Calculated properties

Compound, Symmetry, Theory, Result, experimental value
CuSe2, C2/m, r2SCAN, unscreened plasma frequency 3.98 eV; Fermi-surface rms average of v_F 4.99 ×10⁵ m/s; product of electrical resistivity ρ and carrier mean free path λ 16.3 ×10⁻¹⁶ Ω m²; minimum unscreened plasma frequency 1.60 eV; maximum plasma energy ħω_p 4.96 eV; ρλ product along the best axis 10.2 ×10⁻¹⁶ Ω m², "CuSe2 (phase not stated): plasma energy 5.4 eV (approximate, free-carrier part with interband transitions removed, reflectivity Drude-oscillator fit)"
RhPt2Zn, "P4/mmm, #123", r2SCAN, real permittivity ε′ at 633 nm -9.2; imaginary part of the dielectric function at 633 nm 26, -
AuIn5Se8, "P-42m, #111", r²SCAN+rVV10, normalized first moment of the occupied Se 4p projected density of states about the VBM -3.00 eV, -
LaBiRu2O7, "Imma, #74", r2SCAN, N(E_F) 0.20 per eV per atom, -
Pb3Bi2F12, "P1, #1", r2SCAN, theoretical direct gap E_g^dir 5.13 eV; bandgap calculated with spin–orbit coupling (SOC) 4.11 eV, -
C7H17CoF3N5O6S, "P21, #4", r²SCAN+rVV10, atomic volume 8.6 Å³/atom, -
Hf3RuAl3Si2, "P-62m, #189", r2SCAN, real permittivity ε′ at 633 nm 7.5; imaginary part of the dielectric function at 633 nm 27, -
IrPd2Zn4, "I4/mmm, #139", r2SCAN, atomic volume 15.2 Å³/atom, -